Simulation summary

r2SCAN run on SrSiN₂ (P2₁/c, #14) finished: E(VB) − E(VB−1) = 0.13 eV
r²SCAN+rVV10 run on VSbSe (C2/m, #12) finished: resistivity–mean free path product along the worst axis = 185 ×10⁻¹⁶ Ω m²
r2SCAN run on Ti₄Pd₃Al₂ intermetallic (C2/m, #12) finished: largest local spin moment inside an integration sphere = 0.71 Bohr magnetons
r²SCAN+rVV10 run on KAgHfSe₂S (P2₁/m, #11) finished: E(VB) − E(VB−1) = 0.14 eV
r2SCAN run on dysprosium ruthenium silicide (DyRu₂Si₂) (I4/mmm, #139) finished: nearest-neighbour Ru–Si distance = 2.36 angstrom, nearest-neighbour Dy–Ru distance = 3.16 angstrom
r2SCAN run on calcium gold germanide (CaAu₃Ge₂) (C2/m, #12) finished: volume per atom = 19.5 Å³/atom
r2SCAN run on Hf₂TaZn₆ intermetallic (P6/mmm, #191) finished: E_f = -0.18 eV per atom
r²SCAN+rVV10 run on potassium copper silver antimonide (K₄CuAgSb₂) (C2/m, #12) finished: calculated bandgap = 1.34 eV
r²SCAN+U+rVV10 run on cesium mercury manganese chloride (Cs₂HgMnCl₆) (Fm3̄m, #225) finished: E_f = -1.70 eV per atom
r2SCAN run on chromium manganese arsenide (CrMnAs) (F4̄3m, #216) finished: ωp = 4.41 eV, Fermi-surface rms average of vF = 5.45 ×10⁵ m/s, product of electrical resistivity ρ and carrier mean free path λ = 14.1 ×10⁻¹⁶ Ω m², spin polarisation of the current = 75 %
r2SCAN run on hafnium titanium silicide (Hf₃TiSi₄) (Pm, #6) finished: imaginary part of the interband dielectric function at 0.5 eV = 67, imaginary part of the interband dielectric function at 0.75 eV = 48, imaginary part of the interband dielectric function at 1 eV = 39, imaginary part of the interband dielectric function at 1.25 eV = 32, imaginary part of the interband dielectric function at 1.5 eV = 26, imaginary part of the interband dielectric function at 2 eV = 18
r2SCAN run on ZrPdZnAl intermetallic (F4̄3m, #216) finished: imaginary part of the interband dielectric function at 0.5 eV = 0.42, imaginary part of the interband dielectric function at 0.75 eV = 2.1, imaginary part of the interband dielectric function at 1 eV = 10, imaginary part of the interband dielectric function at 1.25 eV = 20, imaginary part of the interband dielectric function at 1.5 eV = 25, imaginary part of the interband dielectric function at 2 eV = 14
r2SCAN run on La₃MgIn₁₂ intermetallic (P4/mmm, #123) finished: optical dielectric constant (real part, 633 nm) = -22, optical dielectric constant (imaginary part, 633 nm) = 24
r²SCAN+rVV10 shifted to the HSE06 gap run on CsPbBr₂Cl (Cmcm, #63) finished: E_onset (direct absorption, α = 1/μm) = 3.99 eV, calculated absorption onset energy minus bandgap = 0.15 eV, E_onset (direct absorption, α = 10/μm) = 4.34 eV, α at 589 nm (direct transitions only) = 0.00 per μm, theoretical maximum power conversion efficiency of a 0.5 μm thick solar cell from direct absorption = 0.0 %
r²SCAN shifted to the HSE06 gap run on ZnGe₂F₆ (C2/c, #15) finished: long-wavelength refractive index = 1.65, optical permittivity ε_opt = 2.74, optical constant n at 589 nm = 1.68, zero-frequency electronic birefringence Δn(0) = 0.057, Δn(589 nm) = 0.068, reciprocal dispersive power = 33
r2SCAN run on Ag₂InBS₄ (I4̄, #82) finished: E(VB) − E(VB−1) = 0.76 eV